Simulation summary

Ga2AlInO6 [R3] by GLLB-SC => calculated band gap 4.90 eV